Relaxed structures from a DFT study of interstitial O near the interface of ZrO2/SiO2 on Si(001)

They can include metastable forms and reference structures, such as a clean host or a free molecule. Learned potentials proposed many of the starting structures, and made any amorphous part.

A periodic cell (H4O131Si122Zr33, charge -2), relaxed in r2SCAN:
290
Lattice="10.8885 0 0 0 10.8885 0 1.0815 -0.3679 38.1182" pbc="T T T"
O 3.047 8.211 0.01
O 2.902 2.722 0.232
Si 4.091 3.838 0.315
O 8.341 8.091 0.272
Si 9.489 9.242 0.278
Si 2.018 7.01 0.415
Si 1.634 1.724 0.454
Si 7.554 1.759 0.539
Si 7.214 6.952 0.53
Si 4.125 9.354 0.457
Si 9.217 3.555 0.636
Si 2.853 0.029 1.649
Si 0.265 8.124 1.576
Si 8.515 -0.001 1.731
Si 5.724 2.741 1.664
Si 3.065 5.436 1.756
Si 8.328 5.357 1.827
Si 5.658 8.175 1.791
Si 0.13 2.74 1.895
Si 4.307 1.354 3.002
Si 9.805 6.77 3.029
Si 1.551 9.508 3.034
Si 1.592 4.136 3.107
Si 7.064 9.559 3.079
Si 9.804 1.27 3.227
Si 6.954 4.068 3.188
Si 4.363 6.782 3.171
Si 5.655 0.005 4.421
Si 2.958 2.712 4.409
Si 8.426 8.143 4.404
Si 2.932 8.167 4.428
Si 8.373 2.68 4.48
Si 0.238 5.467 4.475
Si 0.276 10.811 4.529
Si 5.668 5.436 4.566
Si 1.628 1.348 5.824
Si 7.002 1.341 5.826
Si 4.272 4.057 5.843
Si 9.757 4.068 5.814
Si 1.586 6.823 5.825
Si 7.077 6.81 5.839
Si 4.307 9.521 5.803
Si 9.754 9.473 5.837
Si 2.969 -0.006 7.202
Si 8.38 -0.028 7.159
Si 0.235 2.703 7.174
Si 5.655 2.707 7.184
Si 2.927 5.447 7.178
Si 8.412 5.426 7.204
Si 0.222 8.135 7.209
Si 5.679 8.164 7.178
Si 9.734 1.337 8.524
Si 1.577 4.09 8.54
Si 7.018 4.06 8.545
Si 4.309 6.786 8.539
Si 1.585 9.507 8.546
Si 4.327 1.359 8.57
Si 9.76 6.782 8.585
Si 7.042 9.522 8.551
Si 5.705 0.003 9.916
Si 11.072 -0.043 9.883
Si 8.365 2.684 9.905
Si 2.966 2.759 9.893
Si 5.663 5.421 9.91
Si 11.109 5.413 9.937
Si 2.961 8.156 9.906
Si 8.381 8.152 9.927
Si 1.569 1.36 11.138
Si 4.359 9.519 11.248
Si 7.036 1.338 11.34
Si 4.331 4.082 11.327
Si 9.698 4.056 11.262
Si 1.594 6.794 11.269
Si 7.002 6.79 11.275
Si 9.718 9.513 11.32
Si 2.972 0.063 12.468
Si 11.071 2.629 12.514
Si 8.345 5.433 12.639
Si 11.114 8.141 12.634
Si 8.336 -0.062 12.749
Si 5.689 2.709 12.722
Si 2.976 5.492 12.66
Si 5.687 8.163 12.672
Si 1.547 4.025 13.784
Si 1.67 9.574 13.804
Si 4.285 1.296 13.998
Si 9.778 1.293 14.005
Si 9.73 6.792 13.996
Si 7.018 4.103 14.105
Si 4.266 6.906 14.091
Si 7.002 9.456 14.2
Si 10.949 5.169 15.14
Si 0.553 0.137 15.232
Si 2.628 2.494 15.152
Si 8.727 2.942 15.278
Si 3.287 8.751 15.281
Si 5.103 10.379 15.296
Si 5.839 5.753 15.383
Si 8.234 7.834 15.523
O 1.558 1.357 15.617
O 9.862 4.054 15.714
O 7.054 6.749 15.843
H 0.871 5.806 16.198
O 3.018 3.233 16.531
O 8.169 2.187 16.606
O 11.243 10.234 16.646
H 5.391 -0.084 16.695
O 5.023 5.403 16.743
O 2.511 8.623 16.739
O 8.923 8.166 16.97
Si 1.332 9.352 17.631
O 6.431 3.594 17.869
O 9.985 5.96 17.915
Si 7.814 2.77 18.093
Si 2.502 3.353 18.076
O 1.002 4.016 18.098
Si 5.242 4.653 18.166
Si 9.784 7.541 18.229
O 11.248 8.235 18.267
O 9.168 3.562 18.534
O 3.771 4.182 18.692
Si 10.449 4.584 18.682
O 2.472 1.912 18.763
O 2.069 10.235 18.754
O 7.367 1.596 19.068
O 5.861 5.613 19.297
O 9.004 7.784 19.635
Si 2.055 0.672 19.726
O 6.48 10.169 20.008
O 11.427 0.901 20.196
O 10.692 4.958 20.206
Si 7.427 0.582 20.329
O 8.992 0.174 20.439
Si 6.294 5.284 20.836
O 3.02 0.563 20.998
O 7.754 4.68 21.09
Si 10.181 0.965 21.213
Si 9.213 8.085 21.238
Zr 5.886 8.895 21.395
O 9.827 2.513 21.509
O 5.218 4.223 21.458
O 6.258 6.761 21.503
O 10.411 9.053 21.523
O 7.03 1.235 21.736
O 3.177 5.782 21.732
Zr 9.675 4.446 21.814
O 4.024 8.282 21.892
O 7.836 8.655 22.002
O 9.353 6.689 22.108
O 2.846 3.148 22.272
Si 3.853 4.409 22.281
O 1.444 7.685 22.285
Si 2.93 7.214 22.443
O 10.517 0.365 22.689
O 5.253 10.385 22.671
Zr 3.202 1.08 22.96
O 11.248 4.706 23.149
Zr 11.481 9.303 23.227
Zr 7.561 6.693 23.311
O 2.481 9.999 23.388
Zr 6.556 0.885 23.665
O 4.952 2.061 23.699
O 1.484 1.759 23.817
O 6.431 5.1 23.843
O 3.819 4.66 23.916
O 8.823 4.887 23.891
O 8.474 2.018 24.095
O 3.307 7.246 24.101
O 5.841 7.681 24.051
Zr 1.823 3.788 24.236
Zr 4.369 9.238 24.227
Zr 10.414 1.425 24.565
Zr 10.416 6.037 24.682
O 11.418 7.857 24.747
O 8.676 7.454 24.797
Zr 7.511 3.659 25.025
O 6.196 10.142 24.968
O 10.733 10.39 25.011
O 3.719 0.416 25.135
Zr 5.007 5.996 25.062
O 1.395 5.505 25.378
O 11.045 3.162 25.482
O 6.601 1.684 25.666
O 5.626 4.101 25.942
O 2.766 3.037 25.991
Zr 4.643 2.286 26.1
Zr 2.081 7.301 26.055
O 3.694 8.792 26.098
O 6.679 6.259 26.409
O 9.805 5.988 26.56
O 8.491 9.683 26.555
O 3.723 6.102 26.658
Zr 8.275 7.547 26.85
O 1.395 0.814 26.884
O 9.825 1.308 26.923
O 8.054 3.698 26.924
Zr 6.684 10.535 26.9
Zr 10.409 10.144 27.043
Zr 2.968 10.513 26.973
O 1.367 9.067 27.06
Zr 1.1 2.771 27.344
O 4.767 0.663 27.473
O 6.41 8.704 27.728
Zr 6.543 4.814 27.933
O 1.373 6.555 27.956
O 10.004 8.089 27.957
O 5.155 3.138 28.139
O 7.372 0.957 28.326
O 10.44 3.891 28.28
Zr 8.923 2.401 28.389
O 2.43 3.85 28.481
O 8.175 6.086 28.543
Zr 3.243 5.823 28.709
Zr 10.171 5.92 28.675
O 5.306 6.104 29.011
O 2.572 10.281 29.013
Zr 1.175 8.487 29.123
O 10.698 10.3 29.088
O 3.261 7.828 29.176
Zr 5.71 1.66 29.392
O 1.017 1.94 29.472
O 7.361 3.391 29.496
Zr 5.509 8.179 29.505
O 5.33 10.42 29.753
O 3.828 1.563 30.164
O 11.089 7.056 30.235
O 9.354 1.844 30.332
Zr 2.455 3.037 30.378
O 7.18 8.089 30.518
O 2.903 5.156 30.578
Zr 10.997 0.526 30.703
Zr 3.523 10.377 30.707
O 9.642 4.609 30.963
O 1.221 9.377 31.069
O 4.57 8.644 31.329
O 5.948 2.477 31.44
Zr 8.017 3.28 31.474
O 2.008 0.927 31.828
O 1.154 3.699 31.907
Si 7.685 8.415 32.007
Si 10.674 4.521 32.181
O 9.196 7.941 32.228
Zr 11.195 7.939 32.247
O 3.639 3.458 32.255
O 7.126 4.945 32.259
O 9.971 0.023 32.399
O 7.5 9.992 32.368
O 2.484 7.266 32.509
Si 4.924 2.616 32.694
Zr 2.616 5.243 32.671
O 7.996 1.742 32.752
O 11.296 5.883 32.779
Si 8.488 0.234 33.012
O 6.628 7.612 33.026
O 4.302 1.173 33.144
O 3.172 9.889 33.073
Si 2.782 0.544 33.222
O 4.798 5.987 33.198
Zr 4.123 8.051 33.239
Si 6.445 5.963 33.284
O 9.9 3.652 33.352
O 5.527 3.316 34.059
O 11.178 8.701 34.129
O 1.93 0.896 34.522
O 8.3 0.063 34.654
O 2.45 5.199 34.658
O 7.226 5.784 34.723
Si 10.059 3.471 34.976
O 3.441 7.618 35.14
O 11.578 2.963 35.404
O 8.888 2.482 35.474
O 9.257 7.454 35.477
Si 10.761 8.116 35.549
O 3.566 2.559 35.599
Si 5.195 2.795 35.566
O 9.656 4.903 35.608
Si 7.893 1.219 35.7
O 6.282 1.567 35.733
Si 2.018 2.016 35.676
Si 8.493 6.043 35.696
Si 2.45 6.451 35.67
O 11.824 6.973 35.975
O 5.514 3.779 36.848
O 10.806 9.203 36.813
O 1.923 1.273 37.131
O 8.233 0.728 37.214
O 2.844 5.845 37.152
O 7.842 6.008 37.2
H 5.857 9.555 37.366
H 10.825 3.647 37.461

A periodic cell (H4O131Si122Zr33), relaxed in r2SCAN:
290
Lattice="10.8885 0 0 0 10.8885 0 1.0815 -0.3679 38.1182" pbc="T T T"
O 2.858 2.691 0.154
O 8.319 8.081 0.232
Si 4.033 3.821 0.302
Si 9.459 9.24 0.308
Si 1.597 1.69 0.418
Si 4.083 9.314 0.433
Si 7.213 6.928 0.531
Si 1.978 6.981 0.45
Si 7.52 1.768 0.577
Si 9.192 3.547 0.621
Si 2.827 0.006 1.623
Si 0.236 8.117 1.593
Si 8.479 -0.007 1.744
Si 5.679 2.746 1.664
Si 8.321 5.346 1.83
Si 3.037 5.411 1.769
Si 5.633 8.152 1.764
Si 0.11 2.723 1.863
Si 4.274 1.34 2.988
Si 9.784 6.76 3.04
Si 1.534 9.503 3.032
Si 1.56 4.111 3.103
Si 7.029 9.54 3.071
Si 9.788 1.267 3.218
Si 6.929 4.067 3.182
Si 4.348 6.769 3.163
Si 5.63 -0.002 4.409
Si 2.934 2.698 4.402
Si 8.401 8.138 4.401
Si 2.918 8.16 4.418
Si 8.354 2.677 4.469
Si 0.221 5.455 4.473
Si 0.26 10.812 4.524
Si 5.654 5.434 4.564
Si 1.611 1.344 5.822
Si 6.984 1.334 5.81
Si 4.254 4.05 5.829
Si 9.736 4.064 5.809
Si 1.573 6.816 5.814
Si 7.06 6.809 5.839
Si 4.289 9.517 5.796
Si 9.736 9.472 5.825
Si 8.366 -0.027 7.147
Si 2.956 -0.007 7.195
Si 0.22 2.705 7.167
Si 5.642 2.705 7.169
Si 2.917 5.445 7.167
Si 8.399 5.427 7.199
Si 0.209 8.135 7.194
Si 5.666 8.168 7.172
Si 9.721 1.339 8.51
Si 1.566 4.095 8.53
Si 7.003 4.061 8.532
Si 4.298 6.787 8.526
Si 1.573 9.507 8.533
Si 7.031 9.526 8.542
Si 4.318 1.36 8.559
Si 9.748 6.788 8.575
Si 5.7 0.01 9.906
Si 11.063 -0.038 9.867
Si 8.355 2.69 9.888
Si 2.961 2.767 9.878
Si 5.655 5.428 9.898
Si 11.104 5.426 9.925
Si 2.956 8.162 9.892
Si 8.374 8.16 9.919
Si 1.565 1.364 11.117
Si 9.689 4.068 11.238
Si 4.355 9.524 11.234
Si 7.034 1.347 11.327
Si 4.324 4.092 11.314
Si 1.591 6.807 11.258
Si 6.993 6.799 11.264
Si 9.713 9.524 11.308
Si 2.971 0.072 12.448
Si 11.068 2.644 12.481
Si 8.343 5.446 12.62
Si 2.974 5.507 12.647
Si 11.12 8.164 12.622
Si 8.339 -0.046 12.739
Si 5.688 2.72 12.702
Si 5.684 8.176 12.666
Si 1.54 4.034 13.756
Si 1.671 9.601 13.802
Si 4.287 1.304 13.973
Si 9.789 1.319 13.981
Si 9.739 6.806 13.97
Si 7.016 4.113 14.085
Si 4.256 6.923 14.087
Si 7.007 9.475 14.192
Si 2.639 2.515 15.114
Si 10.949 5.181 15.114
Si 0.565 0.186 15.219
Si 8.737 2.965 15.249
Si 3.286 8.777 15.28
Si 5.106 10.397 15.285
Si 5.853 5.776 15.351
Si 8.251 7.846 15.496
O 1.579 1.392 15.655
O 9.857 4.083 15.726
O 7.074 6.762 15.812
H 0.857 5.815 16.188
O 3.079 3.322 16.454
O 8.201 2.198 16.591
O 11.214 10.266 16.629
H 5.386 -0.056 16.684
O 5.082 5.454 16.751
O 2.509 8.678 16.755
O 8.929 8.126 16.974
Si 1.302 9.389 17.606
O 6.511 3.645 17.889
Si 2.608 3.397 18.003
O 10.043 5.949 18.01
Si 7.87 2.783 18.066
O 1.086 4.005 18.104
Si 5.316 4.703 18.154
Si 9.795 7.539 18.227
O 11.238 8.27 18.281
O 2.685 1.924 18.637
O 9.245 3.519 18.558
O 3.843 4.231 18.676
Si 10.526 4.54 18.674
O 1.975 10.289 18.77
O 7.41 1.624 19.067
O 5.936 5.643 19.318
Si 2.077 0.792 19.605
O 8.998 7.786 19.647
O 0.575 1.314 19.962
O 6.631 10.185 20.034
O 10.768 4.815 20.241
Si 7.521 0.641 20.331
O 9.116 0.336 20.471
Si 6.378 5.286 20.837
O 2.94 0.624 20.958
Si 10.378 1.094 21.114
O 7.835 4.655 21.113
Si 9.204 8.076 21.237
Zr 5.966 8.912 21.373
O 5.298 4.236 21.476
O 6.346 6.759 21.534
O 10.391 9.039 21.556
O 7.083 1.269 21.742
O 3.262 5.831 21.712
O 10.015 2.485 21.935
Zr 9.745 4.546 21.851
O 4.12 8.315 21.975
O 9.346 6.682 22.112
O 7.863 8.671 22.058
O 2.883 3.209 22.228
Si 3.912 4.443 22.248
O 1.536 7.746 22.209
O 11.005 0.348 22.412
Si 3.002 7.242 22.444
O 5.287 10.416 22.651
Zr 3.219 1.112 22.882
O 11.32 4.868 23.203
Zr 0.664 9.29 23.168
Zr 7.58 6.706 23.361
O 2.551 10.03 23.421
Zr 6.548 0.933 23.645
O 4.937 2.086 23.708
O 1.608 1.867 23.821
O 3.858 4.702 23.895
O 6.461 5.106 23.874
Zr 10.428 1.615 24.043
O 8.861 4.914 23.975
O 8.392 2.065 24.092
O 3.314 7.266 24.12
O 5.872 7.689 24.107
Zr 1.893 3.876 24.232
Zr 4.412 9.267 24.215
O 11.439 7.864 24.723
O 10.599 -0.219 24.811
Zr 10.423 6.042 24.818
O 8.725 7.476 24.849
O 6.241 10.167 24.951
Zr 7.513 3.687 25.071
Zr 5.016 6.013 25.078
O 3.751 0.441 25.2
O 11.001 3.185 25.337
O 1.392 5.525 25.567
O 6.584 1.69 25.716
O 2.744 3.094 25.999
O 5.607 4.098 25.959
Zr 4.598 2.272 26.104
Zr 2.103 7.379 26.081
O 3.692 8.807 26.129
O 6.705 6.268 26.412
O 8.595 9.764 26.597
O 9.795 6.041 26.716
O 3.751 6.105 26.675
Zr 6.769 -0.251 26.849
O 1.435 0.885 26.915
Zr 8.293 7.591 26.858
Zr 10.471 10.505 26.874
O 8.02 3.746 26.994
O 1.203 9.179 26.951
Zr 2.961 10.511 26.985
O 9.917 1.553 27.087
Zr 0.959 2.832 27.232
O 4.787 0.643 27.527
O 6.515 8.753 27.672
Zr 6.468 4.809 27.924
O 5.046 3.183 28.18
O 1.785 6.975 28.162
O 9.89 7.97 28.211
O 10.401 3.972 28.347
O 7.361 1.019 28.361
Zr 8.903 2.5 28.533
O 2.331 3.867 28.464
Zr 3.225 5.686 28.703
O 7.96 6.163 28.654
Zr 9.903 5.905 28.922
O 5.231 6.163 28.987
O 2.514 10.004 28.97
O 10.527 10.419 29.014
Zr 11.625 8.599 29.13
Zr 5.675 1.696 29.382
O 0.919 1.931 29.494
O 7.264 3.432 29.539
Zr 5.836 8.133 29.456
O 5.394 10.297 29.874
O 3.752 1.443 30.047
O 3.695 8.139 30.107
O 11.045 6.98 30.294
Zr 2.391 2.958 30.352
O 9.267 1.922 30.459
O 2.935 5.107 30.592
O 7.38 8.128 30.597
Zr 3.561 10.267 30.608
Zr 10.89 0.534 30.755
O 9.519 4.684 30.93
O 11.762 9.395 31.067
O 4.628 8.103 31.247
O 5.82 2.511 31.41
Zr 7.891 3.27 31.565
O 1.967 0.86 31.775
O 1.048 3.682 31.81
Si 10.573 4.497 32.132
Si 7.683 8.401 32.156
O 3.493 3.352 32.291
O 7.035 4.969 32.26
Zr 11.144 7.893 32.344
O 9.865 0.109 32.457
O 9.155 7.872 32.451
O 7.439 9.965 32.47
O 2.425 7.219 32.553
Si 4.835 2.576 32.71
Zr 2.506 5.162 32.684
O 7.786 1.717 32.797
O 11.231 5.812 32.793
O 3.238 9.801 32.828
O 6.504 7.605 33.036
Si 8.386 0.253 33.092
Si 2.779 0.45 33.14
O 4.29 1.09 33.094
O 9.775 3.588 33.255
O 4.732 5.935 33.314
Si 6.38 5.943 33.339
Zr 4.027 7.926 33.406
O 5.454 3.289 34.044
O 11.211 8.681 34.18
O 1.964 0.724 34.48
O 8.241 0.061 34.715
O 2.365 5.17 34.66
O 7.214 5.785 34.728
Si 9.997 3.412 34.909
O 11.513 2.823 35.246
O 3.325 7.565 35.198
O 8.789 2.496 35.435
O 3.487 2.512 35.517
O 9.67 4.887 35.484
O 9.228 7.45 35.462
Si 1.966 1.899 35.613
Si 5.113 2.775 35.569
Si 10.724 8.113 35.602
Si 7.815 1.229 35.748
O 6.201 1.552 35.733
Si 8.505 6.017 35.692
Si 2.339 6.363 35.744
O 11.738 6.92 36.017
O 5.425 3.786 36.816
O 10.791 9.207 36.83
O 1.876 1.213 37.082
O 8.18 0.756 37.24
O 2.775 5.779 37.192
O 7.888 5.933 37.192
H 5.798 9.501 37.323
H 10.755 3.604 37.409
O 4.088 7.795 38.092

A periodic cell (H4O131Si122Zr33), relaxed in r2SCAN:
290
Lattice="10.8885 0 0 0 10.8885 0 1.0815 -0.3679 38.1182" pbc="T T T"
O 2.858 2.691 0.155
O 8.318 8.08 0.232
Si 4.032 3.821 0.302
Si 9.458 9.239 0.308
Si 1.597 1.689 0.419
Si 4.082 9.313 0.433
Si 7.212 6.927 0.531
Si 1.978 6.981 0.451
Si 7.519 1.768 0.577
Si 9.191 3.547 0.621
Si 2.826 0.006 1.623
Si 0.235 8.117 1.593
Si 8.479 -0.007 1.745
Si 5.679 2.746 1.665
Si 8.32 5.346 1.83
Si 3.037 5.411 1.77
Si 5.632 8.152 1.764
Si 0.11 2.723 1.864
Si 4.274 1.34 2.988
Si 9.783 6.76 3.04
Si 1.533 9.503 3.033
Si 1.56 4.111 3.103
Si 7.028 9.539 3.071
Si 9.787 1.267 3.218
Si 6.929 4.067 3.182
Si 4.347 6.769 3.163
Si 5.629 -0.002 4.409
Si 2.934 2.698 4.403
Si 8.4 8.138 4.401
Si 2.917 8.16 4.419
Si 8.354 2.677 4.469
Si 0.22 5.455 4.473
Si 0.259 10.812 4.524
Si 5.653 5.434 4.565
Si 1.61 1.344 5.823
Si 6.983 1.335 5.811
Si 4.253 4.05 5.829
Si 9.735 4.064 5.809
Si 1.572 6.817 5.815
Si 7.059 6.809 5.84
Si 4.288 9.517 5.796
Si 9.735 9.472 5.825
Si 8.365 -0.027 7.147
Si 2.955 -0.007 7.195
Si 0.219 2.705 7.167
Si 5.641 2.706 7.17
Si 2.916 5.445 7.167
Si 8.398 5.427 7.199
Si 0.208 8.135 7.195
Si 5.666 8.168 7.173
Si 9.72 1.34 8.511
Si 1.565 4.095 8.53
Si 7.002 4.061 8.533
Si 4.297 6.787 8.527
Si 1.572 9.507 8.534
Si 7.03 9.526 8.542
Si 4.317 1.361 8.56
Si 9.748 6.788 8.575
Si 5.699 0.011 9.907
Si 11.062 -0.038 9.867
Si 8.354 2.69 9.889
Si 2.96 2.767 9.878
Si 5.654 5.428 9.899
Si 11.103 5.426 9.925
Si 2.955 8.162 9.892
Si 8.373 8.16 9.919
Si 1.564 1.364 11.117
Si 9.688 4.068 11.239
Si 4.354 9.524 11.234
Si 7.033 1.347 11.327
Si 4.323 4.092 11.315
Si 1.59 6.808 11.259
Si 6.992 6.799 11.265
Si 9.712 9.524 11.309
Si 2.97 0.072 12.449
Si 11.067 2.645 12.481
Si 8.342 5.446 12.621
Si 2.973 5.507 12.648
Si 11.119 8.164 12.623
Si 8.338 -0.046 12.739
Si 5.687 2.72 12.703
Si 5.683 8.176 12.667
Si 1.539 4.034 13.756
Si 1.67 9.6 13.803
Si 4.286 1.304 13.973
Si 9.788 1.319 13.981
Si 9.738 6.806 13.971
Si 7.016 4.113 14.086
Si 4.256 6.923 14.088
Si 7.007 9.475 14.192
Si 2.638 2.515 15.115
Si 10.948 5.18 15.115
Si 0.564 0.186 15.22
Si 8.736 2.964 15.249
Si 3.285 8.777 15.28
Si 5.105 10.397 15.286
Si 5.852 5.776 15.352
Si 8.25 7.846 15.497
O 1.577 1.392 15.656
O 9.857 4.082 15.727
O 7.073 6.761 15.813
H 0.856 5.814 16.188
O 3.078 3.322 16.455
O 8.2 2.197 16.592
O 11.214 10.266 16.63
H 5.386 -0.056 16.684
O 5.081 5.453 16.752
O 2.509 8.678 16.756
O 8.928 8.125 16.975
Si 1.302 9.388 17.607
O 6.51 3.644 17.889
Si 2.607 3.397 18.003
O 10.043 5.949 18.011
Si 7.87 2.782 18.067
O 1.085 4.004 18.105
Si 5.316 4.702 18.155
Si 9.795 7.538 18.228
O 11.237 8.27 18.282
O 2.685 1.923 18.638
O 9.244 3.519 18.558
O 3.842 4.231 18.677
Si 10.525 4.539 18.674
O 1.975 10.289 18.771
O 7.409 1.623 19.068
O 5.936 5.641 19.319
Si 2.077 0.792 19.606
O 8.998 7.785 19.648
O 0.575 1.314 19.963
O 6.631 10.183 20.034
O 10.768 4.814 20.241
Si 7.521 0.64 20.331
O 9.116 0.335 20.47
Si 6.378 5.285 20.838
O 2.94 0.624 20.958
Si 10.378 1.093 21.114
O 7.835 4.654 21.114
Si 9.203 8.075 21.238
Zr 5.966 8.911 21.373
O 5.298 4.235 21.477
O 6.346 6.758 21.535
O 10.391 9.038 21.557
O 7.083 1.267 21.742
O 3.262 5.829 21.712
O 10.014 2.484 21.936
Zr 9.745 4.545 21.852
O 4.12 8.314 21.976
O 9.346 6.681 22.113
O 7.863 8.67 22.058
O 2.883 3.208 22.229
Si 3.912 4.442 22.249
O 1.536 7.745 22.209
O 11.005 0.347 22.412
Si 3.002 7.241 22.444
O 5.287 10.414 22.651
Zr 3.219 1.111 22.882
O 11.319 4.867 23.203
Zr 0.664 9.289 23.169
Zr 7.58 6.705 23.362
O 2.55 10.029 23.421
Zr 6.548 0.932 23.645
O 4.936 2.085 23.708
O 1.608 1.866 23.822
O 3.858 4.701 23.895
O 6.461 5.105 23.874
Zr 10.428 1.614 24.043
O 8.861 4.913 23.976
O 8.392 2.064 24.093
O 3.314 7.265 24.121
O 5.872 7.688 24.108
Zr 1.892 3.875 24.232
Zr 4.411 9.266 24.215
O 11.439 7.863 24.724
O 10.599 -0.221 24.812
Zr 10.423 6.041 24.819
O 8.725 7.475 24.85
O 6.241 10.166 24.951
Zr 7.513 3.686 25.072
Zr 5.016 6.012 25.079
O 3.751 0.44 25.201
O 11 3.184 25.338
O 1.392 5.524 25.567
O 6.583 1.689 25.717
O 2.744 3.093 26
O 5.607 4.097 25.96
Zr 4.598 2.271 26.105
Zr 2.103 7.378 26.081
O 3.692 8.806 26.129
O 6.705 6.267 26.413
O 8.595 9.763 26.597
O 9.795 6.04 26.716
O 3.751 6.104 26.676
Zr 6.769 -0.252 26.849
O 1.435 0.884 26.916
Zr 8.293 7.59 26.859
Zr 10.471 10.504 26.875
O 8.02 3.744 26.994
O 1.203 9.177 26.952
Zr 2.961 10.51 26.985
O 9.917 1.552 27.088
Zr 0.959 2.831 27.232
O 4.787 0.642 27.527
O 6.515 8.752 27.673
Zr 6.468 4.807 27.925
O 5.045 3.182 28.181
O 1.785 6.973 28.162
O 9.89 7.969 28.211
O 10.401 3.971 28.348
O 7.361 1.018 28.362
Zr 8.903 2.499 28.533
O 2.331 3.866 28.465
Zr 3.225 5.685 28.703
O 7.96 6.162 28.655
Zr 9.903 5.903 28.923
O 5.231 6.162 28.987
O 2.514 10.002 28.97
O 10.527 10.418 29.014
Zr 11.625 8.598 29.13
Zr 5.675 1.695 29.383
O 0.919 1.93 29.495
O 7.264 3.431 29.54
Zr 5.836 8.132 29.456
O 5.393 10.296 29.875
O 3.752 1.442 30.047
O 3.695 8.138 30.107
O 11.045 6.979 30.294
Zr 2.391 2.957 30.352
O 9.267 1.921 30.459
O 2.935 5.106 30.592
O 7.38 8.127 30.597
Zr 3.561 10.266 30.608
Zr 10.89 0.533 30.755
O 9.519 4.683 30.93
O 11.762 9.394 31.067
O 4.628 8.101 31.247
O 5.82 2.51 31.41
Zr 7.891 3.268 31.565
O 1.967 0.859 31.776
O 1.047 3.68 31.81
Si 10.573 4.496 32.132
Si 7.683 8.4 32.156
O 3.493 3.351 32.291
O 7.035 4.967 32.261
Zr 11.144 7.892 32.344
O 9.865 0.108 32.457
O 9.155 7.87 32.451
O 7.439 9.964 32.47
O 2.425 7.218 32.553
Si 4.835 2.575 32.71
Zr 2.506 5.161 32.684
O 7.786 1.715 32.798
O 11.231 5.811 32.794
O 3.237 9.799 32.828
O 6.504 7.604 33.036
Si 8.386 0.252 33.092
Si 2.779 0.449 33.141
O 4.29 1.089 33.095
O 9.775 3.587 33.255
O 4.731 5.934 33.315
Si 6.38 5.941 33.34
Zr 4.027 7.925 33.406
O 5.453 3.288 34.044
O 11.211 8.68 34.18
O 1.963 0.723 34.481
O 8.241 0.06 34.715
O 2.365 5.168 34.661
O 7.214 5.783 34.728
Si 9.997 3.411 34.909
O 11.512 2.822 35.246
O 3.325 7.564 35.198
O 8.788 2.495 35.435
O 3.487 2.511 35.517
O 9.67 4.885 35.484
O 9.228 7.449 35.462
Si 1.966 1.898 35.613
Si 5.113 2.774 35.57
Si 10.723 8.112 35.602
Si 7.814 1.228 35.748
O 6.201 1.551 35.733
Si 8.505 6.016 35.692
Si 2.339 6.362 35.744
O 11.737 6.919 36.017
O 5.425 3.785 36.816
O 10.791 9.206 36.83
O 1.876 1.212 37.082
O 8.179 0.755 37.241
O 2.775 5.778 37.192
O 7.887 5.932 37.193
H 5.797 9.501 37.323
H 10.755 3.604 37.409
O 4.087 7.795 38.092
